We ran vdW-DF2 on (3-aminopropyl)triethoxysilane adsorbed on Ru(0001), with a full layer of H in fcc hollows (coverage 0.63 per nm², intact) (remark: at best metastable, as a reacted form is lower in r2SCAN+rVV10) and found that its shortest bond from adsorbate N to surface Ru is 2.51 Å.

We ran rev-vdW-DF2 on NH adsorbate on a clean RuAl(110) substrate (molecular adsorbate, areal density 1.00 nm⁻²) and found that its shortest bond from adsorbate N to surface Ru is 2.03 Å.

When NH3 adsorbed on bare RuO2(110) (coverage 0.85 per nm², intact) is calculated with rev-vdW-DF2, the shortest bond from adsorbate N to surface Ru is 2.14 Å.